Calculated properties

Formula  Space group  Case  Method  Remark  Result
Ti$_{2}$Te$_{3}$  C2/m, no. 12  (010) face, film thickness 5.6 Å  HSE12s  -  VBM depth below vacuum 4.47 eV
BrCl  Cmcm, no. 63  neutral Br vacancy, 32-site supercell, μ_Br at the Br-rich limit  SOGGA11  doubtful: it includes the strain energy of another functional's geometry  ΔE$_{f}$ -0.72 eV
Ag$_{2}$CuSbSe$_{4}$  I$\bar{4}$2m, no. 121  Li substitutional on Ag, 1 of 8 replaced  DFT-LDA  -  density of states within about 0.4 eV of the Fermi energy 0.349 states/eV per atom
Fe$_{2}$Co$_{3}$Ni$_{2}$  R3m, no. 160  (11$\bar{2}$0) face, film thickness 3.7 Å  r2SCAN+rVV10  -  WF 4.14 eV
CaLa$_{2}$HfO$_{6}$  P2$_{1}$/c, no. 14  (010) face, film thickness 11.9 Å  HISS+SOC  -  CBM depth below vacuum 1.62 eV
Hf$_{2}$ZrNbN$_{4}$  I$\bar{4}$m2, no. 119  (100) face, film thickness 11.2 Å  HSE06 hybrid DFT  -  WF 2.24 eV
SnGe$_{4}$  Cm, no. 8  In substitutional on Sn (site 1 of 2), 1 of 6 replaced  r2SCAN meta-GGA  -  energy of substitution 0.26 eV
VMoP$_{2}$  P$\bar{3}$m1, no. 164  -  r2SCAN meta-GGA  -  density of states within about 0.2 eV of the Fermi energy 0.427 states/eV per atom; Fermi velocity averaged over the Fermi surface 3.970 10⁵ m/s
Pb2SSe  P4/nmm  (101) surface, 12.3 Å film  HSE06 hybrid DFT  -  nearest-neighbor distance averaged over all atoms 2.795 Å; film thickness measured between the outermost atomic centers 11.35 Å; minimum nearest-neighbour distance 2.626 Å
CsHgInCl$_{6}$  P312, no. 149  (11$\bar{2}$0) face, film thickness 13.5 Å  HSE06 hybrid DFT  -  γ$_{surf}$ 0.07 J/m²
Rb2Cs2Au8AsP3  C222  -  r2SCAN meta-GGA  doubtful  directionally averaged hole effective mass (harmonic mean) 0.473 m_0
Na$_{2}$Li$_{2}$CaBi$_{2}$  R$\bar{3}$m, no. 166  P substitutional on Bi, 1 of 8 replaced  r2SCAN meta-GGA  -  energy of substitution -0.05 eV
KTlO$_{2}$  R$\bar{3}$m, no. 166  H substitutional on O, 1 of 26 replaced  HSE06 hybrid DFT  -  energy of substitution 3.11 eV
PtAg$_{8}$  I4/mmm, no. 139  (001) face, film thickness 8.0 Å  DFT (PBEsol)  doubtful  density of states within about 0.2 eV of the Fermi energy 0.330 states/eV per atom
BaAgF$_{6}$  R$\bar{3}$m, no. 166  (11$\bar{2}$0) face, film thickness 3.8 Å  DFT (PBEsol)  -  γ$_{surf}$ 0.17 J/m²
FeCoSi  P$\bar{6}$2m, no. 189  (10$\bar{1}$0) face, film thickness 10.1 Å  DFT (PBEsol)  -  WF 4.66 eV